formula; space group; system; method; remark; result
otherwise H-covered 4H-SiC(11-20); -; "band of the Si-H stretch of SiH bonded to three C (the lower in wavenumber of 2 such; one mode per cell) beside the reacting site before the step SiH4(g) → SiH3* + H* (at two bonded surface atoms (bare Si and bare C)), 1.1 nm² cell"; r2SCAN+rVV10; -; "mean length of the stretching bonds 1.494 Å; Cartesian force constant between the bond's two atoms (along the bond) 15.0 eV/Å²"
anatase TiO2(001) surface hydroxylated with 4.7 singly coordinated (terminal) OH per nm²; -; "reaction O-TiI3* + H2O → O-TiI2(OH)* + HI (co-reactant's ligand exchange; following O-H* + TiI4 → O-TiI3* + HI; the grafted Ti is bonded to one O and one OH of the surface), 1.28 nm² surface cell"; r2SCAN+rVV10; "this method missed its lab check on barriers; a higher saddle may lie on the way; the barrier may be largely the molecule's release from another site; the saddle covers only part of the step"; "activation barrier (from the adsorbed state) 1.00 eV; transition-state energy (relative to the separated reactants) -0.01 eV; reverse barrier (from an intermediate) 0.55 eV; overall barrier (largest rise from any state to a later one, desorption included) 1.00 eV"
HfO2/SiO2/Si0.5Ge0.5(001) (channel strained to Si); -; "interstitial H (charge -1; 7.2 Å into the Si0.5Ge0.5 from the Si0.5Ge0.5/SiO2 interface at the channel's upper face; nearest its centre are H at 0.0 Å, Si at 1.6 Å and Si at 2.3 Å) in a stack"; PBEsol on HSE06 geometries; "atoms' shifts narrowly missed their lab check; one small model of the interface; the alloy is an ordered stand-in"; "initial-state Si 2p binding-energy shift caused by the defect (one atom 2.8 Å from the defect's centre) -0.21 eV; initial-state Ge 2p binding-energy shift caused by the defect (one atom 2.9 Å from the defect's centre) -0.21 eV; initial-state Ge 2p binding-energy shift caused by the defect (one atom 3.0 Å from the defect's centre) -0.18 eV; initial-state Ge 2p binding-energy shift caused by the defect (one atom 4.1 Å from the defect's centre) -0.52 eV; initial-state Ge 2p binding-energy shift caused by the defect (one atom 4.4 Å from the defect's centre) -0.18 eV; initial-state Si 2p binding-energy shift caused by the defect (one atom 4.4 Å from the defect's centre) -0.25 eV"
amorphous Ir48Ta12N40; -; melt-quenched; GGA-PBEsol; "some light atoms bonded to each other; its elements have begun to separate, so it may depend on the cell's size; not fully relaxed; a learned potential made the glass"; density 14.5 g/cm³
Al(CH3)3(ads) on (Al,Co)-terminated CoAl(110) with PF3(ads) already present at 3.3 nm⁻²; -; surface cell area 0.91 nm²; optB88-vdW//rev-vdW-DF2; "the same calculation in rev-vdW-DF2 missed its lab check on clean surfaces; it may split as it lands; an adsorbed state may be short-lived"; change in adsorption energy from the clean surface (positive if weaker) 0.39 eV
h-boron nitride; -; nitrogen–beryllium complex (N(B)–Be(B)), at the measured lattice, charge 0, spin 1/2, about Cs symmetry, nucleus: N with 1 N at 1.38 Å and 2 B at 1.46 to 1.48 Å, 1.38 Å from the atom with the most spin; HSE; -; "principal ¹⁴N hyperfine value (smallest in size) -5.07 MHz; principal ¹⁴N hyperfine value (middle in size) -5.32 MHz; principal ¹⁴N hyperfine value (largest in size) 8.80 MHz; core-polarization part of the isotropic ¹⁴N hyperfine coupling -3.66 MHz"
amorphous In-Ga-Zn-O (In:Ga:Zn = 5:1:6); -; "Zn atom (bonded to 4 O; 3.78 Å from the defect) at an O vacancy (charge +2; the missing O was bonded to 2 In and 1 Ga; nearest metals Ga at 1.8 Å, In at 2.4 Å, In at 2.6 Å, Zn at 3.2 Å and In at 3.5 Å)"; r²SCAN; "not checked against measurements; a learned potential made the glass; without the cell's charged background, about 0.2 eV higher per unit of positive charge; with the core hole its sign may differ"; "initial-state Zn 1s binding-energy shift (relative to its element's mean in the defect-free film) 0.08 eV; initial-state Zn 1s binding-energy shift (relative to the same atom without the defect) 0.11 eV"
amorphous In-Ga-Zn-O (In:Ga:Zn = 1:4:1); -; "O atom (bonded to 1 In and 2 Ga; 3.42 Å from the defect) at interstitial H (charge -1; as a hydroxyl; nearest metals Zn at 2.4 Å, Ga at 2.4 Å, Ga at 2.4 Å, Ga at 2.5 Å and Ga at 2.7 Å)"; r²SCAN; "not checked against measurements; a learned potential made the glass; metals trap two of the electrons, and in HSE06 such forms are almost never as stable as charge +1; includes a lasting rearrangement of the glass; without the cell's charged background, about 0.2 eV higher per unit of positive charge; with the core hole its sign may differ"; "initial-state O 1s binding-energy shift (relative to its element's mean in the defect-free film) -0.06 eV; initial-state O 1s binding-energy shift (relative to the same atom without the defect) -0.08 eV"
arsenic dangling bond backed by two gallium atoms in the vicinity of the interface of Al2O3 with arsenic-terminated GaAs(001); -; 0.7 Å into the GaAs from interface 1, the upper As-terminated (001) face of GaAs against Al2O3, total charge 0, reaction: among the atoms of As• + NH3, a step that breaks As-As, Al-N and N-H and forms As-N, As-H and Al-N; RPBE; "one path at one site in one model; not checked against measurements"; reaction energy (final less initial state) 0.72 eV
a Si dangling bond (backed by two Si and one O) near the interface of Al2O3 on Si(001); -; 0.6 Å into the Si from interface 1, the upper (001) face of Si against Al2O3, total charge 0, reaction: Si-H + NH3 → Si-NH2 + H2; HSE; "one path at one site in one model; the bonds that change differ from those named; the products have a lower arrangement; not checked against measurements"; energy of the final state relative to the neutral passivated site alone and NH3 in the gas 0.96 eV
OH-terminated α-cristobalite SiO2(101) with 4.9 single Si-OH groups per nm²; -; "band of the O-H stretch of weakly hydrogen-bonded OH bonded to Si (the higher in wavenumber of 2 such; one mode per cell) at the reacting site before the step O-Hf(C5H5)2Cl* + H2O → O-Hf(C5H5)2(OH)* + HCl (earlier: HfCp2Cl2 binds at O-H and loses Cl as HCl), cell area 1.6 nm²"; GGA-PBEsol; "not checked against measurements; rough, from few k-points"; infrared intensity (per cell, summed over both in-plane directions) 320 km/mol
interstitial fluorine in an amorphous HfO2 stack between TiN(001) electrodes; -; distance 9.1 Å to the electrode's outermost atomic plane, interface 2, in the a-HfO2 layer, 8.6×10¹³ cm⁻²; HSE; "one site in one model; the defect moves or rebonds away from this site"; "charge state at the electrode's Fermi level -1 e; number of Bader electrons that the electrode gains from the defect -0.40; length of the F atom's shortest bond, to Hf 2.150 Å; Bader charge of the F atom -0.82 e"
gallium aluminum phosphide (Ga3AlP4); P-43m; aluminum-site nickel (Ni(Al)), alloy with an ordered atomic arrangement; r²SCAN; -; "unpaired electrons (charge 0) 3; unpaired electrons (charge -1) 2; unpaired electrons (charge -2) 1; local moment on the Ni atom (charge 0, in its PAW sphere) 1.30 μB; local moment on the Ni atom (charge -1, in its PAW sphere) 1.15 μB; local moment on the Ni atom (charge -2, in its PAW sphere) 0.68 μB"
In-Zn-O in the amorphous phase (In:Zn at. ratio 2:1); -; "O atom (bonded to 3 In and 1 Zn; 2.97 Å from the defect) at two interstitial H from a split H2 (charge 0; as one H on metal and a hydroxyl; the metals nearest to either H are Zn at 1.8 Å, In at 2.0 Å, Zn at 2.5 Å, In at 2.6 Å and In at 2.6 Å)"; HSE06 on r2SCAN geometries; "such values missed their lab check; a learned potential made the glass"; quadrupole coupling C_Q of ¹⁷O -2.38 MHz
Si-O scission of Si(CF3)(OH)2-OSiH3 by H2O aided by H3PO4 in water, modelling a low-k film or a silane-derived monolayer; -; 1 M etchant, 3 more waters treated explicitly, associative channel; ωB97M-V/SMD//B3LYP-D4; this method missed its lab check; "gas-phase electronic part of the Gibbs energy barrier at 25 °C 27.2 kJ/mol; continuum solvation part of the Gibbs energy barrier at 25 °C -31.7 kJ/mol; zero-point part of the Gibbs energy barrier at 25 °C -1.4 kJ/mol; thermal enthalpy part of the Gibbs energy barrier at 25 °C -1.8 kJ/mol; entropic (-TΔS) part of the Gibbs energy barrier at 25 °C 61.7 kJ/mol"
Sr,W co-doped antipolar orthorhombic Pbca Hf0.5Zr0.5O2 with 6.25% Sr and 6.25% W on the cation sites; -; 0 GPa, Hf14Zr14Sr2W2O64 quasirandom supercell, single configuration; r2SCAN+rVV10; -; "effective coordination number of Sr 6.9; mean bond length of Sr 2.392 Å; effective coordination number of Hf 6.7; mean bond length of Hf 2.133 Å; effective coordination number of Zr 6.7; mean bond length of Zr 2.146 Å"
HZO; Pc; vacancy–tantalum complex (v(O)–Ta(Hf)), polar orthorhombic polymorph, (001) planes occupied alternately by hafnium and zirconium, defect of net charge +3 at the oxygen position 2.13 to 2.25 Å from 2 Hf and 2.13 to 2.26 Å from 2 Zr; r²SCAN; -; "Bader charge of Hf (one atom 3.1 Å from the defect's centre) 2.65 e; Bader charge of Zr (one atom 3.1 Å from the defect's centre) 2.63 e; Bader charge of O (one atom 3.4 Å from the defect's centre) -1.32 e; Bader charge of O (one atom 3.5 Å from the defect's centre) -1.37 e; Bader charge of O (one atom 4.1 Å from the defect's centre) -1.31 e; Bader charge of O (one atom 4.2 Å from the defect's centre) -1.31 e"
interstitial Sc in organosilicate glass (SiCOH) with a CH3/Si ratio of 2/3; -; average of the lowest-energy sites of the cells; PBEsol on r2SCAN geometries; "not checked against measurements; the glass is a bond-switching model"; "transition level above valence band (+2/+1) 1.38 eV; transition level above valence band (+1/0) 4.35 eV"
amorphous In-Ga-Zn-O (In:Ga:Zn = 2:3:1); -; O atom (bonded to 2 In and 1 Ga at 1.82 to 2.17 Å), quenched structure 3, no defects; HSE06 on r2SCAN geometries; "such values missed their lab check; a learned potential made the glass"; quadrupole coupling C_Q of ¹⁷O 4.75 MHz
intermetallic CaAu2; Imma; (101)-oriented single crystal, current direction [11-1], completely diffuse boundary scattering at the surfaces; r2SCAN + a Boltzmann size-effect model; "not checked against measurements; its bulk resistivity comes from a calculation that missed its lab check"; "thin-film resistivity at 295 K (5 nm thick) 28.7 μΩ cm; thin-film resistivity at 295 K (10 nm thick) 21.6 μΩ cm; thin-film resistivity at 295 K (20 nm thick) 17.6 μΩ cm"
niobium (110) surface, bare before adsorption, with 1.1 × 10¹⁴ N atoms/cm² adsorbed; -; reaction N(g) → N(surface), 0.92 nm² surface cell; rev-vdW-DF2//r2SCAN+rVV10; r2SCAN+rVV10 missed its lab check; mean reaction energy (from zero up to this coverage) -8.03 eV
Zr in place of one Cu atom in the top plane of the Cu(100) surface; -; -; rev-vdW-DF2; this method missed its lab check on pure metals; "substitution energy (Zr taken from solid Zr, Cu returned to solid Cu) 0.30 eV; segregation energy (from the like site 5.4 Å deep, negative if this site is favored) 0.00 eV"
zirconium silicate; I4_1/amd; yttrium–nitrogen complex (Y(Zr)–N(O)), energetically preferred configuration in each charge state; r²SCAN; "the pair may not be bound; not checked against measurements"; "lowest principal value of the elastic dipole (positive if it expands the crystal) (charge -2, Fermi level at the valence band top) 15.9 eV; middle principal value of the elastic dipole (positive if it expands the crystal) (charge -2, Fermi level at the valence band top) 16.1 eV; highest principal value of the elastic dipole (positive if it expands the crystal) (charge -2, Fermi level at the valence band top) 22.0 eV"
Si(001)-(2×1), bare except at the reaction site; -; "reaction SnH3* → SnH2* + H* (decomposition of an adsorbed fragment; the group's H moves to a surface Si atom that is three or more bonds from its site, and its Sn atom bonds to a surface Si atom that is two bonds from its site) at the two atoms of one dimer (Si-SnH3 and Si-H), 2.36 nm² surface cell"; r2SCAN+rVV10; -; "H-Si distance at the transition state (a bond that the reaction forms) 1.57 Å; Sn-Si distance at the transition state (a bond that the reaction forms) 3.73 Å; Sn-H distance at the transition state (a bond that the reaction breaks) 2.39 Å; lower bound on the transition state's imaginary frequency 71 cm-1"
reaction TiI4(g) + SiCl4(g) + 4 H2(g) → TiSi(s) + 4 HCl(g) + 4 HI(g); -; -; r2SCAN+rVV10//rev-vdW-DF2; this method missed its lab check, putting depositions too far uphill; "electronic reaction energy 6.26 eV; reaction free energy with each gas at 1 bar (200 °C) 4.67 eV; reaction free energy with each gas at 1 bar (300 °C) 4.37 eV; reaction free energy with each gas at 1 bar (400 °C) 4.06 eV"
H2O2(a) → OOH(a) + H(a) on the Co(0001) facet; -; -; r2SCAN+rVV10//rev-vdW-DF2; "the same calculation in rev-vdW-DF2 missed its lab check; only an estimate, as no saddle converged; a reactant or product has no intact minimum; further bonds break past the saddle"; "activation barrier from the adsorbed reactant 0.82 eV; energy of the transition state relative to the gas-phase reactant 0.15 eV"
amorphous In-Ga oxide (In:Ga = 2:1); -; O atom (neighbours Ga at 1.84 Å (which has 4 O), In at 2.14 Å (5 O), In at 2.15 Å (6 O)), defect-free, quenched sample 6, 1 eV broadening, energy scale calibrated to ZnO's measured peak; r2SCAN with half a core hole; "such values missed their lab check; a learned potential made the glass"; "onset of the O K-edge absorption (where the cross-section reaches 0.25 Mb) 531.70 eV; centroid of the O K-edge absorption (over 528 to 548 eV) 538.76 eV; peak energy of the O K-edge absorption (1st of 4 peaks) 533.2 eV; peak energy of the O K-edge absorption (2nd of 4 peaks) 534.8 eV; peak energy of the O K-edge absorption (3rd of 4 peaks) 541.0 eV; peak energy of the O K-edge absorption (4th of 4 peaks) 543.9 eV"
initially bare Au(111), after adsorbing 10.3 F per nm²; -; 0.87 nm² cell; r2SCAN+rVV10; "a rebuilt layer, which a real surface needn't reach; from a provisional projection"; "mean F-Au ICOHP (added F bonded to 2 Au) -1.56 eV; mean F-Au bond order ICOBI (added F bonded to 2 Au) 0.21"
Pt at the Σ7 (21-30)[0001] symmetric tilt grain boundary in hcp Ru; -; one solute atom per 0.61 nm²; RPBE; the same calculation in r2SCAN missed its lab check; segregation energy from a substitutional site in bulk Ru (negative if bound) (most stable site) -0.45 eV
reaction NH* → H* + N* on Al/Cu-terminated θ-CuAl2(101); -; -; harmonic transition-state theory on rev-vdW-DF2; "this method missed its lab check on barriers; the surface itself rearranges"; log10 of the backward rate constant in s⁻¹ (300 °C, per site at unit coverages) 2.2
a single Ga adatom on monolayer WS2; -; -; transition-state theory on PBEsol with r2SCAN+rVV10's prefactor; the same calculation in r2SCAN+rVV10 missed its lab check on barriers; "rate per path of hopping in the easiest direction (25 °C) 5.8e+09 s⁻¹; rate per path of hopping in the easiest direction (100 °C) 1.8e+10 s⁻¹; rate per path of hopping in the easiest direction (250 °C) 6.6e+10 s⁻¹"
amorphous In-Ga-Zn-O (In:Ga:Zn = 1:1:2); -; "H atom (neighbours Zn at 1.63 Å (which has 3 O), Zn at 1.82 Å (3 O); nearest O at 2.77 and 2.79 Å) at an O vacancy holding one H (charge 0; as H on metal; the missing O was bonded to 1 In and 2 Zn; nearest metals Zn at 1.7 Å, Zn at 2.0 Å, In at 2.3 Å, Zn at 3.0 Å and Zn at 3.1 Å)"; LAK on r2SCAN geometries; "not checked against measurements; a learned potential made the glass; this form is never the stable one in HSE06"; "isotropic ¹H hyperfine coupling 37.7 MHz; principal ¹H hyperfine value (smallest in size) 35.1 MHz; principal ¹H hyperfine value (middle in size) 35.8 MHz; principal ¹H hyperfine value (largest in size) 42.3 MHz"